{"compound": "tetragonal Ti-Pt-Cu compound TiPt2Cu", "space_group": "I4/mmm", "method": "MACE-MPA-0 (machine-learned potential)", "enthalpy of formation [eV per atom]": -0.77}
{"compound": "cubic scandium chromium hydride Sc2CrH6", "space_group": "Fm-3m", "system": "(111) slab, 7.5 Å film", "method": "DFT-r2SCAN", "surface energy σ [J/m^2]": 1.06}
{"compound": "orthorhombic Ba-Ag-Sn compound Ba5Ag2Sn", "space_group": "Fmmm", "system": "Zn on the Ag site (ZnAg), 1 in 8", "method": "DFT-r2SCAN", "energy of substitution [eV]": 0.19}
{"compound": "monoclinic HgZn5S3Se3", "space_group": "Pm", "system": "neutral vacant Se site (VSe) (site 2 of 3), 24-atom cell", "method": "DFT-r2SCAN", "avg. 1NN radial relaxation around the defect (+ outward, − inward) [Å]": -0.244, "largest atomic shift in the host crystal [Å]": 0.676}
{"compound": "rhombohedral zirconium tungsten carbide Zr2W2C3", "space_group": "R-3m", "system": "(11-20) slab, 6.3 Å film", "method": "DFT-HSE06", "theoretical Eg [eV]": 0.00}
{"compound": "orthorhombic ordered In0.75Al0.25As", "space_group": "Fmm2", "method": "PET-OMat-S (machine-learned potential)", "mean atomic volume [Å^3/atom]": 27.9}
{"compound": "Ca-Mg-In compound Ca2MgIn6", "system": "(10-10) film, about 11 Å thick (on the ordered crystal's own axes), with Al for the outermost In", "method": "optB88-vdW", "density of states within about 0.2 eV of the Fermi energy [states/eV per atom]": 0.393}
{"compound": "SnGeSe2", "space_group": "P21/c", "system": "sheet, 2 layers", "method": "HISS", "conduction band minimum below the vacuum level [eV]": 3.35}
{"compound": "rhombohedral tricalcium uranate", "space_group": "R-3", "system": "Cd on the Ca site (CdCa), 1 in 12", "method": "HISS", "theoretical max. energy gap near EF [eV]": 5.113, "theoretical HOMO-LUMO energy gap ΔEHL [eV]": 5.113}
{"compound": "rhombohedral Mg2Cd2PdPtCu6", "space_group": "R3m", "method": "PET-OMat-S (machine-learned potential)", "mean atomic volume [Å^3/atom]": 15.3}
{"compound": "trigonal cesium strontium manganese bromide Cs2SrMnBr6", "space_group": "P-3m1", "system": "neutral vacant Cs site (VCs), 30-atom cell, from the pure elements", "method": "MACE-MPA-0 (machine-learned potential)", "formation enthalpy [eV]": 3.17}
{"compound": "tetragonal Pt-Ni-Al compound PtNi3Al4", "space_group": "I4/mmm", "system": "neutral vacant Pt site (VPt), 32-atom cell, from the pure elements", "method": "DFT-PBEsol", "formation enthalpy [eV]": 2.00}
{"compound": "monoclinic Pd-Cu compound Pd7Cu3", "space_group": "C2/m", "method": "DFT-r2SCAN", "density of states within about 0.4 eV of the Fermi energy [states/eV per atom]": 0.962}
{"compound": "HfTi3VN5", "space_group": "R3m", "system": "Mn substituting for V, 1 in 4", "method": "DFT-r2SCAN", "remark": "doubtful: the cells may be in different spin or electronic states, so their differences needn't come from the stated change", "energy of substitution [eV]": 0.68}
{"compound": "orthorhombic Cs-Rb-Pt-Bi compound Cs3RbPt2Bi4", "space_group": "Amm2", "method": "DFT-PBEsol", "mean atomic volume [Å^3/atom]": 38.7}
{"compound": "orthorhombic strontium cadmium antimonide Sr2CdSb2", "space_group": "Cmc21", "system": "(100) slab, 7.1 Å film", "method": "DFT-HSE06", "theoretical minimum direct band gap [eV]": 0.871}
{"compound": "cubic ordered Al0.75Ga0.25As", "space_group": "P-43m", "method": "DFT-PBEsol", "enthalpy of formation [eV per atom]": -0.40}
{"compound": "trigonal NaGeBiTe3", "space_group": "P3m1", "system": "(11-20) slab, 10.8 Å film", "method": "HISS", "conduction band minimum below the vacuum level [eV]": 3.89}
{"compound": "triclinic lithium iridium oxide Li3IrO4", "space_group": "P-1", "system": "neutral vacant Li site (VLi) (site 2 of 2), 32-atom cell", "method": "DFT-PBEsol", "remark": "doubtful: the moment doesn't fit the electron count, so bands are partly filled on this k-mesh", "net spin magnetic moment per cell [Bohr magnetons]": 0.647, "largest on-site spin moment [Bohr magnetons]": 0.771}
{"compound": "Zr3In", "space_group": "P63/mmc", "system": "(0001) surface, 10.3 Å film", "method": "r2SCAN+D3(BJ)-ATM", "surface energy σ [J/m^2]": 1.84}
{"compound": "monoclinic tin telluride SnTe5", "space_group": "P2/m", "system": "(100) slab, 5.5 Å film", "method": "optB86b-vdW", "remark": "doubtful: it includes the strain energy of another functional's geometry", "surface energy σ [J/m^2]": 0.39}
{"compound": "tetragonal Ca-Ag-In compound CaAg5In", "space_group": "I-4m2", "method": "GAM", "density of states within about 0.4 eV of the Fermi energy [states/eV per atom]": 0.386}
{"compound": "Ba6Ga2O", "space_group": "P21/c", "system": "La substituting for Ba (site 1 of 3), 1 in 24", "method": "r2SCAN+SOC", "remark": "doubtful: it includes the strain energy of another functional's geometry", "energy of substitution [eV]": -0.22}
{"compound": "CdI2-type nickel dioxide", "system": "Co on the Ni site (CoNi), 1 in 9", "method": "r2SCAN+D3(BJ)", "theoretical max. energy gap near EF [eV]": 0.694, "theoretical HOMO-LUMO energy gap ΔEHL [eV]": 0.694}
{"compound": "trigonal barium strontium tantalum oxide Ba3SrTa2O9", "space_group": "P-3m1", "method": "DFT-r2SCAN", "theoretical max. energy gap near EF [eV]": 3.986, "theoretical HOMO-LUMO energy gap ΔEHL [eV]": 3.986}
{"compound": "cubic Sr-Ca-Ir compound Sr2Ca6Ir", "space_group": "Fm-3m", "method": "SG4", "remark": "doubtful", "density of states within about 0.2 eV of the Fermi energy [states/eV per atom]": 0.718}
{"compound": "monoclinic scandium telluride Sc3Te4", "space_group": "C2/m", "system": "(001) slab, 6.3 Å film", "method": "r2SCAN+D3(BJ)-ATM", "density of states within about 0.2 eV of the Fermi energy [states/eV per atom]": 0.542}
{"compound": "trigonal magnesium cadmium zinc selenide Mg2CdZnSe4", "space_group": "P3m1", "method": "DFT-PBEsol", "remark": "without LO-TO splitting", "ω_max(Γ) [cm⁻¹]": 307}
{"compound": "tetragonal Y-Pd-Al compound Y3Pd2Al", "space_group": "P4/mmm", "system": "(101) slab, 9.9 Å film", "method": "DFT-r2SCAN", "work function φ [eV]": 3.42}
{"compound": "rhombohedral magnesium gallium telluride MgGa2Te4", "space_group": "R-3m", "method": "r2SCAN+D3(BJ)", "electron band mass [m_e]": 0.10}
{"compound": "rhombohedral K2O6IBr", "space_group": "R3m", "method": "DFT-r2SCAN", "directional harmonic mean hole mass ⟨1/mh*⟩⁻¹ [m_e]": 1.021, "maximum zone-centre vibrational frequency of the computational cell [cm⁻¹]": 806.3}
{"compound": "trigonal HfNbCSn", "space_group": "P-3m1", "system": "(11-20) slab, 8.2 Å film", "method": "DFT-HSE06", "density of states within about 0.2 eV of the Fermi energy [states/eV per atom]": 0.401}